Simulation summary

Task: estimate the r2SCAN meta-GGA result for Bi2Ge2O7 (space group Fd-3m) (+1.2% uniaxial strain along [001]).
Answer: effective mass of electrons 0.55 mₑ

Q: What does r2SCAN meta-GGA give for PuCsCO5 (space group P63/mmc, hexagonal)?
A: The G_VRH is 22.44 GPa, the E_Hill is 55.10 GPa, the C11 is 107.7 GPa, the C12 is 41.81 GPa, the C13 is 16.67 GPa and the C33 is 25.14 GPa.

Q: What does HSE06 hybrid DFT give for Pb2Sn2HgS5 (space group Cm)?
A: The theoretical minimum direct band gap is 1.032 eV.

Q: What does r2SCAN meta-GGA give for Ag8Cd (space group I4/mmm)?
A: The average DOS within approximately ±0.2 eV of the Fermi level is 0.284 states/eV per atom.

Task: estimate the DFT-LDA result for PbCaCl4 (space group C2/m, monoclinic).
Answer: effective mass of electrons 0.89 mₑ

Task: estimate the r2SCAN+D3(BJ) result for C6H16O14 (space group P-1, triclinic) ((001) plane strained biaxially by -1.5%).
Answer: effective mass of electrons 0.67 mₑ

Q: What does r2SCAN meta-GGA give for Cs2H2Te (space group C2/c) (+2% biaxial strain in the (010) plane)?
A: The effective mass of electrons is 0.60 mₑ.

Q: What does HSE06 hybrid DFT give for A15 PtV3 (space group Pm-3n, cubic) (at p = 6 GPa)?
A: The average DOS within approximately ±0.2 eV of the Fermi level is 0.886 states/eV per atom.

Q: What does DFT (PBEsol) give for Al5CoRh2W2 (space group P1, triclinic) (Cm site ordering)?
A: The average DOS within approximately ±0.4 eV of the Fermi level is 0.440 states/eV per atom and the configurational energy (C2/m ordering taken as zero) is 0.901 meV per atom.

Task: estimate the PET-OMAD-S (machine-learned potential) result for Pb4SSe2Te (space group F222, orthorhombic).
Answer: heat of formation -0.46 eV/atom

Task: estimate the HSE06 hybrid DFT result for Lu5TiZn6 (space group Immm).
Answer: total magnetic moment per atom 0.17 μB/atom

Task: estimate the HSE12s result for Mn3CrMo2 (space group R-3m, rhombohedral).
Answer: average DOS within approximately ±0.2 eV of the Fermi level 0.792 states/eV per atom

Task: estimate the TM result for Ta3W2C5 (space group R-3m, rhombohedral) (remark: doubtful: it includes the strain energy of another functional's geometry).
Answer: heat of formation -0.34 eV/atom

Q: What does DFT (PBEsol) give for ZnCu2RuSc4 (space group R-3m, rhombohedral)?
A: The heat of formation is -0.39 eV/atom.

Q: What does r2SCAN meta-GGA give for SrPb4Te5 (space group R-3m, rhombohedral) (+1.6% biaxial strain parallel to (0001), zero out-of-plane strain)?
A: The theoretical Eg is 1.34 eV.

Q: What does r2SCAN meta-GGA give for AlInSbAs (space group R3m, rhombohedral)?
A: The volume per atom is 28.9 Å³/atom.